Calculated properties

4H-SiC (P63mc), B on C's site next to F on C's site | r2SCAN | lowest energy found relative to the nearest-neighbour configuration for defects 4.35 Å apart in charge state +2: 0.55 eV | lowest energy found relative to the nearest-neighbour configuration for defects 4.36 Å apart in charge state +2: 0.53 eV
tetragonal Zr4GeSi (101) (#124), terminated by 2 Zr, with GeSi beneath | r2SCAN | mean in-plane tensile surface stress: 2.0 N/m
rhombohedral LuCuO2 (01-15) (#166), terminated by a half layer of Cu, with LuO2 beneath | r2SCAN | calculated band gap at the surface: 1.89 eV
rhombohedral Mg3WO6 (#148), Li_{Mg} defect | r²SCAN with HSE06 band edges | ε(0/−) − E_v: 1.44 eV | E_c − ε(0/−): 3.37 eV
tetragonal ScTaRu2 (001) (#123), terminated by a half layer of Sc, with Ru beneath | r2SCAN | vacuum work function: 2.67 eV
GaAlP2 (P-4m2), Si on Al's site | r²SCAN with HSE06 band edges | ε(+/0) − E_v: 2.22 eV | E_c − ε(+/0): 0.06 eV
rhombohedral BaNi4O8 (01-15) (#166), terminated by 2 O, with BaNi2 beneath | r2SCAN | vacuum work function: 4.00 eV
Sr2PO3N (Pnma), interstitial O, in the growth that favours it most | r²SCAN with HSE06 band edges | defect formation energy at mid-gap: 3.60 eV
tetragonal Cu2AlBSe4 (#82), Eu_{Cu} defect, site 2c at 0 0.5 0.25, in the growth that favours it most | r²SCAN with HSE06 band edges (remark: further charges may be stable) | E_form at the VBM (q = +1): 1.80 eV | E_form at the VBM (q = 0): 4.05 eV
CaAl4O7 (C2/c), Si on Al's site, site 8f at 0.16 0.09 0.8 | HSE06 (remark: further charges may be stable) | ε(+/−) − E_v: 5.69 eV | E_c − ε(+/−): 0.13 eV
beta-gallia, Si_{Ga}–S_{O} | HSE06 | net spin moment at charge +3: 0 Bohr magnetons | net spin moment at charge +1: 0 Bohr magnetons
Ba3S2 (R-3m) | r²SCAN+rVV10 | monolayer thickness t (top to bottom atomic plane): 7.33 Å | monolayer strain on release from the crystal: -0.7 % | repeat distance per layer in the bulk: 11.49 Å | shortest interlayer contact: 4.93 Å
orthorhombic AlTaO4 (aluminium tantalate) (#60) | r2SCAN | cohesive energy per atom with spin-orbit coupling (SOC): 6.95 eV per atom
tetragonal Pd3Pt2Ag (101) (#123), PdPt-terminated, with PdAg beneath | r2SCAN | surface formation energy: 1.67 J/m^2
rhombohedral Cs3(B12H12)Cl (01-12) (#166), terminated by a half layer of Cs2H4, with H beneath | r2SCAN | surface formation energy: 0.18 J/m^2
cubic LaMg3 (#225), Vac_{La}⁰ defect, La-rich | r2SCAN | unrelaxed E_form: 1.93 eV